First-principles data

With r2SCAN ΔSCF, we obtain for a Zr atom (bonded to 4 O at 1.99 to 2.34 Å and 1 N at 2.11 Å; bonded to the added N; 2.3 Å into the orthorhombic Hf0.5Zr0.5O2 from the electrode's outer plane that the polarization points away from) at N on O's site (1.8 Å into the orthorhombic Hf0.5Zr0.5O2 from the electrode's outer plane that the polarization points away from) in a stack of orthorhombic Hf0.5Zr0.5O2 sandwiched between W(001) electrodes (remark: atoms' shifts narrowly missed their lab check; one small model of the interface; a final state screened by an electron from the metal, up to 1 eV under the poorly screened one; the oxide's binding energies are probably too high) a difference of the Zr 3d binding energy from that of gaseous ZrF4 (the solid's counted from the Fermi level, and the gas's from the vacuum level) of -9.78 eV.